Simulation summary

## reaction Ru(cod)(CO)3* → Ru(cod)(CO)2* + CO* on Ru(0001) precovered with 7.5 CO per nm², 1.59 nm² cell, cod: 1,5-cyclooctadiene
r2SCAN+rVV10//rev-vdW-DF2 results
remark: the same calculation in rev-vdW-DF2 missed its lab check on clean surfaces' barriers; the clean surface's value is doubtful
ΔEa,app (covered − clean), with gas-phase reference states: 0.58 eV

## HCOOH* → CHOH* + O* on Mo(110) already carrying 1.7 × 10¹⁴ (CH₃)₃CN/cm², 1.75 nm² cell
r2SCAN+rVV10//rev-vdW-DF2 results
remark: the same calculation in rev-vdW-DF2 missed its lab check on clean surfaces' barriers; the clean surface's cell may differ in width
ΔEa,app (covered − clean), with gas-phase reference states: -0.02 eV

## the reaction Ir(MeCp)(cod)* + O* → Ir(cyclo[C(CH2)CHCHCHCH])(cod)* + OH* on Ir(111) precovered with 5.0 O per nm², 1.61 nm² cell, cod: 1,5-cyclooctadiene
r2SCAN+rVV10//rev-vdW-DF2 results
remark: the same calculation in rev-vdW-DF2 missed its lab check on clean surfaces' barriers; the clean surface's cell may differ in width
ΔEa,app (covered − clean), with gas-phase reference states: 0.52 eV

## reaction Pt(CH3)2(CO)2* → Pt(CH3)(CO)2* + CH3* on Si-terminated PtSi(011) (axes b < a < c) precovered with 5.7 Cl per nm², 1.58 nm² cell
optB88-vdW//rev-vdW-DF2 results
remark: the same calculation in rev-vdW-DF2 missed its lab check on clean surfaces' barriers; it binds differently on the clean surface
ΔEa,app (covered − clean), with gas-phase reference states: 2.40 eV

## decomposition of surface-bound Si₃H₈ to surface-bound SiH₃SiH₂SiH₂ and H on Si-terminated IrSi(011) (b < a < c) bearing an Cl precoverage of 8.9 per nm², 1.57 nm² cell
r2SCAN+rVV10//rev-vdW-DF2 results
remark: the same calculation in rev-vdW-DF2 missed its lab check on clean surfaces' barriers; the saddle has no imaginary mode on a rigid slab; DFT didn't follow the whole path; it binds differently on the clean surface; the clean surface's value is doubtful
ΔEa,app (covered − clean), with gas-phase reference states: 0.65 eV

## Ni(CH₂CHCH₂)₂* → Ni(CH₂CHCH₂)(CH₂CHCH)* + H* on Cl-precovered, Si-terminated NiSi₂(111) (7.8 Cl/nm²), 1.15 nm² cell
RPBE//rev-vdW-DF2 results
remark: the surface itself rearranges; the layer rearranges into a higher form than its reference, and a lower one may exist; it binds differently on the clean surface
ΔEa,app (covered − clean), with gas-phase reference states: 3.49 eV

## reaction SiCl₄* → SiCl₃* + Cl* on Co/Si-terminated CoSi(100) precovered with 6.8 Cl per nm², 1.17 nm² cell
optB88-vdW//rev-vdW-DF2 results
remark: the same calculation in rev-vdW-DF2 missed its lab check on clean surfaces' barriers; the surface itself rearranges; the layer rearranges into a higher form than its reference, and a lower one may exist; DFT didn't follow the whole path; it binds differently on the clean surface
ΔEa,app (covered − clean), with gas-phase reference states: 1.49 eV

## dissociation of adsorbed Co(CO)₃(NO) into adsorbed Co(CO)₃ and NO on the Al/Co-terminated CoAl(110) surface bearing 4.4 CH₃ per nm², 0.91 nm² cell
rev-vdW-DF2 results
remark: this method missed its lab check on clean surfaces' barriers; the barrier may be too high, as the path starts above the reactants' lowest state; the saddle has no imaginary mode on a rigid slab; the layer rearranges into a higher form than its reference, and a lower one may exist; the clean surface's value is doubtful
ΔEa,app (covered − clean), with gas-phase reference states: 1.01 eV

## reaction NiCp2* → Ni(cyclo[CCHCHCHCH])(Cp)* + H* on Ni/Si-terminated NiSi(111) precovered with 7.8 Ni per nm², 1.54 nm² cell
r2SCAN+rVV10//rev-vdW-DF2 results
remark: the same calculation in rev-vdW-DF2 missed its lab check on clean surfaces' barriers; the barrier may be far too high, as the path may not begin at the reactant's lowest pose; it binds differently on the clean surface
ΔEa,app (covered − clean), with gas-phase reference states: -1.13 eV

## CH₂N* → HCN* + H* on Si-terminated Mo₃Si(110) with 17.7 Si/nm² preadsorbed, 1.35 nm² cell
RPBE//rev-vdW-DF2 results
remark: the surface itself rearranges; the search may have missed a lower arrangement of the layer
ΔEa,app (covered − clean), with gas-phase reference states: 0.08 eV

## elementary step WO₂Cl₂* → WO₂Cl* + Cl* on tetragonal WSi₂(112) (Si termination) with N(CH₃)₂ pre-adsorbed at 4.0 per nm², 1.24 nm² cell
r2SCAN+rVV10//rev-vdW-DF2 results
remark: the same calculation in rev-vdW-DF2 missed its lab check on clean surfaces' barriers; the saddle has no imaginary mode on a rigid slab; the surface itself rearranges; the layer rearranges into a higher form than its reference, and a lower one may exist
ΔEa,app (covered − clean), with gas-phase reference states: 1.38 eV

## RhCl(PF₃)₂* → Rh(PF₃)₂* + Cl* on Rh(211) already carrying 7.9 × 10¹⁴ O adatoms/cm², 1.78 nm² cell
RPBE//rev-vdW-DF2 results
remark: the barrier may be far too high, as the path may not begin at the reactant's lowest pose; the saddle has no imaginary mode on a rigid slab; the layer rearranges into a higher form than its reference, and a lower one may exist; the clean surface's value is doubtful
ΔEa,app (covered − clean), with gas-phase reference states: 2.36 eV